DFT results

Task: estimate the DFT (LDA) result for tetragonal Ca<sub>2</sub>IrCuN in P4/mmm.
Answer: electronic density of states near the Fermi level (within about 0.4 eV) 0.361 states/eV per atom

Task: estimate the DFT-PBEsol result for orthorhombic In<sub>4</sub>Al<sub>4</sub>N<sub>2</sub>AsP<sub>5</sub> in Imm2.
Answer: average volume per atom 20.1 Å³ per atom

Task: estimate the PBEsol+SOC result for a (001)-oriented film of Ba<sub>2</sub>CoN<sub>2</sub> (about 13 Å thick (on the ordered crystal's own axes), with P for the outermost N).
Answer: electronic density of states near the Fermi level (within about 0.2 eV) 0.790 states/eV per atom, largest atomic spin magnetic moment 1.445 μ_B and magnitude of the largest atomic orbital magnetic moment 0.165 μ_B

Task: estimate the r²SCAN+D3(BJ)-ATM result for a tetragonal YCuOSe(100) slab in P4/nmm (5.8 Å film).
Answer: E<sub>vac</sub> − E<sub>CBM</sub> 2.68 eV

Task: estimate the MACE-MPA-0 (machine-learned potential) result for neutral H<sub>i</sub> in orthorhombic Mg<sub>2</sub>RhIn<sub>3</sub> in Pmma (24-atom cell, from the pure elements).
Answer: E<sub>form</sub> 0.94 eV

Task: estimate the PET-MAD-S 1.6 (machine-learned potential) result for a Sm-type Li(0001) slab (5.0 Å film).
Answer: surface formation energy 0.54 J m-2

Task: estimate the optB88-vdW result for a tetragonal CaMgSi<sub>2</sub>P<sub>4</sub>(100) slab in I-4 (12.6 Å film).
Answer: IP 5.58 eV

Task: estimate the vdW-DF2 result for a (110) film of CoPt2Cu (about 8 Å thick, with Rh for the outermost Co).
Answer: calculated VBM–CBM gap 0.00 eV

Task: estimate the r²SCAN+SOC result for Y3PdAg2 in P4/mmm.
Answer: average volume per atom 23.0 Å³ per atom

Task: estimate the HSE06+D3 result for a 2D slab of CdCl2-type MgCl<sub>2</sub> (4 layers).
Answer: electron band mass 0.36 mₑ

Task: estimate the DFT-PBEsol result for neutral O<sub>i</sub> in rhombohedral Rb<sub>2</sub>FeSe<sub>2</sub>O<sub>6</sub> in R-3m (44-atom cell, from the pure elements).
Answer: E<sub>form</sub> -0.87 eV

Q: What does DFT-r2SCAN give for orthorhombic Co<sub>2</sub>NiPt<sub>2</sub> in Amm2?
A: The bulk elastic modulus is 228 GPa.

Q: What does GAM give for Bi<sub>Sb</sub> in rhombohedral CdAlSbSe in R3m (1 in 16) (remark: doubtful: it includes the strain energy of another functional's geometry)?
A: The substitution energy is 0.57 eV.

Task: estimate the mTASK result for Te<sub>Ge</sub> in rutile GeO<sub>2</sub> (1 in 16).
Answer: calculated largest E<sub>g</sub> near the Fermi energy 1.728 eV and calculated occupied-unoccupied gap 1.728 eV
As measured, undoped GeO2 (rutile, P42/mnm) has a band gap of 4.68 eV.

Q: What does DFT-HSE06 give for an orthorhombic LaPTe(010) slab in Pnma (4.0 Å film)?
A: The IP is 5.56 eV.

Task: estimate the PET-OMAD-S (machine-learned potential) result for a tetragonal SrAu<sub>4</sub>ZnIn(100) slab in I-4m2 (3.5 Å film).
Answer: surface formation energy 0.99 J m-2

Q: What does r²SCAN+rVV10 give for monoclinic NbCr<sub>2</sub>S<sub>6</sub> in C2/m?
A: The calculated density is 3.910 g cm⁻³, the mean nearest-neighbour distance is 2.378 Å, the a-axis lattice constant is 12.61 Å, the b-axis lattice constant is 3.410 Å, the c-axis lattice parameter is 7.990 Å and the angle between the a and c axes of the conventional cell is 105.7 deg.

Task: estimate the DFT-PBEsol result for a vanadium atom occupying a zirconium lattice site (4-fold site) in tetragonal Zr<sub>5</sub>Ni<sub>4</sub>Al in P4/m (1 in 15).
Answer: electronic density of states near the Fermi level (within about 0.4 eV) 0.846 states/eV per atom, spin polarization near the Fermi level 2.80 %, total magnetic moment per cell 2.035 μ_B and largest atomic spin magnetic moment 1.913 μ_B

Q: What does DFT-PBEsol give for neutral V<sub>P</sub> in rhombohedral KNa<sub>2</sub>Au<sub>3</sub>P<sub>2</sub> in R-3m (32-atom cell, from the pure elements) (remark: doubtful)?
A: The E<sub>form</sub> is 1.61 eV.

Q: What does vdW-DF-C09 give for tetragonal VAgAl<sub>2</sub> in P4/mmm?
A: The electronic density of states near the Fermi level (within about 0.2 eV) is 0.406 states/eV per atom and the mean Fermi speed is 4.219 10⁵ m/s.

Q: What does HISS give for neutral Sn<sub>Cd</sub> (site 2 of 2) in tetragonal Cd<sub>3</sub>SnS<sub>4</sub> in P4/mmm (32-atom cell)?
A: The electronic density of states near the Fermi level (within about 0.4 eV) is 0.057 states/eV per atom.

Q: What does vdW-DF3-opt2 give for orthorhombic CaNiIn<sub>2</sub> in Cmcm?
A: The electronic density of states near the Fermi level (within about 0.2 eV) is 0.463 states/eV per atom.

Task: estimate the DFT-HSE06 result for a tetragonal RbMgAgTe<sub>2</sub>(100) slab in I-4m2 (9.0 Å film).
Answer: IP 4.70 eV

Task: estimate the optB88-vdW result for monoclinic Cu<sub>2</sub>HfS<sub>3</sub> in P2<sub>1</sub>/m (remark: doubtful).
Answer: electron band mass 0.99 mₑ

Task: estimate the HISS result for Br<sub>S</sub> in tetragonal FeRh<sub>2</sub>S<sub>4</sub> in I4<sub>1</sub>/amd (1 in 16).
Answer: total magnetic moment per cell 15 μ_B and largest atomic spin magnetic moment 3.188 μ_B

Q: What does DFT-r2SCAN give for a monoclinic Rb<sub>2</sub>Te<sub>5</sub>(001) slab in C2/m (10.2 Å film)?
A: The E<sub>vac</sub> − E<sub>CBM</sub> is 2.68 eV.

Q: What does PET-OMat-S (machine-learned potential) give for neutral V<sub>Ge</sub> (next to 5 Ge, 3 Nb and 2 Ta) in monoclinic TaNbGe<sub>4</sub> in C2/m (48-atom cell, from the pure elements)?
A: The E<sub>form</sub> is 2.13 eV.

Task: estimate the DFT-r2SCAN result for Rh<sub>Co</sub> in cubic MgIrCoAl in F-43m (1 in 8).
Answer: electronic density of states near the Fermi level (within about 0.4 eV) 0.458 states/eV per atom

Task: estimate the DFT-r2SCAN result for Te substituting for Os in Li2NbOsO6 in R-3 (1 in 4) (remark: not the ground state; doubtful).
Answer: substitution energy 0.10 eV

Q: What does MACE-MPA-0 (machine-learned potential) give for tetragonal Hf<sub>4</sub>Pd<sub>2</sub>Ag<sub>3</sub>Au<sub>3</sub> in I4mm?
A: The formation enthalpy is -0.47 eV/atom.

Task: estimate the DFT-PBEsol result for C<sub>N</sub> (site 1 of 2) in hexagonal Ti<sub>4</sub>GeN<sub>3</sub> in P6<sub>3</sub>/mmc (5.56% C).
Answer: electronic density of states near the Fermi level (within about 0.4 eV) 0.429 states/eV per atom

Q: What does PBEsol+DMFT give for monoclinic SrTcO<sub>3</sub> in C2/m?
A: The max. long-lived d moment (PM state) is 0.000 μ_B and the largest equal-time local magnetic moment of any d shell is 1.678 μ_B.